First-principles data

crystal  space group  system  functional  remark  result
tetragonal RbMgAs  #129  -  r²SCAN+rVV10  -  shear modulus μ 18 GPa; Young modulus 45 GPa
monoclinic MgIn4Al2SiP8(1 2 0)  #3  -  r²SCAN+rVV10  -  surface energy 0.96 J/m²
Sr2CaWO6  P21/c  -  r²SCAN+U, scaled to measurement  -  r2SCAN+U-derived photon energy of Mn(II) emission 1.86 eV
NaCo2Si4  R-3m  -  r2SCAN  -  theoretical density 3.73 g/cm^3; energy above the convex hull of competing phases 53 meV atom⁻¹; cohesive energy of the solid 4.46 eV/atom; density of states at the Fermi level 0.20 per eV per atom
rhombohedral CsK2Cu3P2  #166  -  r2SCAN  -  magnetic moment 0.00 μ_B/atom
monoclinic Ba2Rh2In  #15  -  r2SCAN  -  formation enthalpy -0.42 eV/atom
tetragonal NiPd2Pt2  #123  -  r2SCAN  -  theoretical density 15.37 g/cm^3; energy above the convex hull of competing phases 17 meV atom⁻¹; cohesive energy of the solid 4.92 eV/atom; density of states at the Fermi level 1.03 per eV per atom
triclinic Li6Nb5WOF35  #1  -  r²SCAN+rVV10  -  theoretical density 4.07 g/cm^3; energy above the convex hull of competing phases 28 meV atom⁻¹; cohesive energy of the solid 5.06 eV/atom
rhombohedral Pd3CuAs8  #148  -  r²SCAN+rVV10  -  atomic volume 17.9 Å³/atom
rhombohedral TlCd3TiTa3O14  #166  -  r²SCAN+rVV10  -  formation enthalpy -2.46 eV/atom
orthorhombic In2AlN3  #36  -  HSE06  -  computed E_g^dir 2.06 eV
monoclinic Ga4O5  #15  -  HSE06  -  computed bandgap 3.72 eV
monoclinic CsSc12Si2Te12  #11  -  r²SCAN+rVV10  the magnetic order is undecided  magnetic moment 0.00 μ_B/atom
monoclinic PbLa8Ta3O21  #12  -  r²SCANh  -  magnetic moment 0.00 μ_B/atom
TeS2  P-3m1  -  rev-vdW-DF2  -  atomic volume 24.3 Å³/atom
monoclinic V17Fe3Sb16  #3  -  r2SCAN  -  formation enthalpy -0.16 eV/atom
Na4Zn3Se5  Pnma  -  HSE06  -  computed bandgap 2.42 eV
cubic Sr2CoTaO6  #225  -  HSE06  -  computed E_g^dir 3.99 eV; computed electronic band gap E_g with SOC included 3.96 eV
K3ZnH5  I4/mcm  -  r2SCAN  -  computed bandgap 4.17 eV
V2B2C  R-3m  (01-15) surface  r2SCAN  -  surface energy 1.60 J/m²
IrSiS  P21/c  -  r²SCAN+rVV10  -  magnetic moment 0.00 μ_B/atom
trigonal Mg3Ga10As12  #156  interstitial H atom  r2SCAN  -  H binding energy (one added atom) -0.87 eV; volume occupied by a single inserted H atom -7.3 Å^3; change in total magnetization of the cell upon insertion of one H atom 0.00 μ_B
monoclinic Li2BaMgTe3  #12  -  r2SCAN  -  formation enthalpy -1.38 eV/atom
tetragonal Ti4AgGa7Al4(1 1 1)  #123  -  r2SCAN  -  surface energy 1.32 J/m²